{"formula": "HfPdBi2Se6", "sg": "P3, No. 143", "xc": "r2SCAN+rVV10", "volumetric mass density [g/cm³]": 7.30, "ΔE vs. competing phases [meV per atom]": 60, "atomization energy per atom [eV atom⁻¹]": 3.94, "Fermi-level density of states [per eV per atom]": 0.19}
{"formula": "ordered Sc0.5Ga0.5N", "sg": "P2/m, No. 10", "xc": "r2SCAN", "volumetric mass density [g/cm³]": 5.08, "atomization energy per atom [eV atom⁻¹]": 5.23}